First-principles data

We ran r²SCAN on CsAuF4 (Immm) and found that its strongest infrared line wavenumber is 576 cm⁻¹, its absolute infrared intensity of the most intense band is 318 km/mol, its total infrared intensity is 808 km/mol and its highest infrared-active longitudinal optical mode frequency is 627 cm⁻¹.
We ran r²SCAN on half-Heusler NiErSb and found that its strongest infrared line wavenumber is 180 cm⁻¹, its absolute infrared intensity of the most intense band is 313 km/mol, its total infrared intensity is 343 km/mol and its highest infrared-active longitudinal optical mode frequency is 194 cm⁻¹.
When Zr3Y4O12 (P-1, #2) is calculated with r²SCAN, the strongest infrared line wavenumber is 340 cm⁻¹, the absolute infrared intensity of the most intense band is 2915 km/mol, the total infrared intensity is 20083 km/mol and the highest infrared-active longitudinal optical mode frequency is 715 cm⁻¹.
We ran r2SCAN and HSE06 on Sr3O6P (Cmc21, #36) and found that its strongest infrared line wavenumber is 983 cm⁻¹, its absolute infrared intensity of the most intense band is 784 km/mol, its total infrared intensity is 5100 km/mol and its highest infrared-active longitudinal optical mode frequency is 1037 cm⁻¹.